Simulation summary

crystal; symmetry; system; method; remark; result
Ge6Se5Te; C2/m, No. 12; uniaxial strain ∥ [010]: +1%; BEEF-vdW; -; mean atomic volume 25.3 Å³ per atom
NbCo4Ge3; I4/mmm; -; DFT-r2SCAN; doubtful: it relaxed to a cell whose proportions differ from the given one's by over 8%; "c13 155.1 GPa; c33 271.8 GPa; c44 33.66 GPa; largest local magnetic moment (spin contribution) 1.234 μ_B; Voigt-Reuss-Hill Poisson ratio ν_VRH 0.383; vL (polycrystal) 5.266 km/s"
CuInSeS; P-4; -; DFT-r2SCAN; doubtful: the gap is so narrow that the bands may be inverted; hole effective mass mh* harmonically averaged over directions 0.134 m₀
KRuO3; P21/c, No. 14; (001) biaxial strain, ε = -0.5%; DFT-r2SCAN; -; mean atomic volume 19.1 Å³ per atom